Computed values

Compound, Space group, Case, Functional, Remark, Result, experiment
hexagonal SnInCu₆, #187, -, HSE06, -, bulk modulus 108 GPa, -
Sc2MnZn, Cmmm, spins parallel, PBEsol+SOC, -, net magnetic moment 0.39 μB per atom, -
tetragonal CoRu₃Mo₄, #139, -, SevenNet-0 (machine-learned potential), without LO-TO splitting, highest zone-center phonon frequency 202 cm⁻¹, -
trigonal Mg₂PbSnSe₂Te₂, #156, (0001)-plane biaxial strain: -1%, HSE06+BSE, -, median energy of the optical transitions 3.710 eV, -
tetragonal In₂CuSbSe₂, #119, -, HSE06, -, formation energy -0.42 eV per atom, -
trigonal Bi₅SbS₄Te₅, #156, -, r2SCAN+D3(BJ), -, mean electron effective mass 0.20 electron masses, -
orthorhombic CdMg₂S₂Te, #36, (001)-plane biaxial strain: +1.5%, HSE06, -, calculated band gap 2.96 eV, -
tetragonal AlZn₂LiO₄, #121, -, HSE06, -, calculated band gap 4.30 eV, -
tetragonal Co₄WTi₅, #123, at 4 gigapascals, r2SCAN+SOC, -, density of states within about 0.2 eV of the Fermi level 0.969 states/eV per atom, -
tetragonal AlPt₂Ti, #123, (001)-plane biaxial strain: -2%, r2SCAN, -, volume 14.5 Å³ per atom, -
6H-ZnS, P63mc, +3% uniaxial strain along [11-20], SCAN, -, hole mass (harmonic mean over directions) 0.435 m_e, unstrained ZnS (phase not stated): hole mass = 0.59 m_e
tetragonal Al₅Pt₂Nb, #139, -, r2SCAN, -, formation energy -0.69 eV per atom, -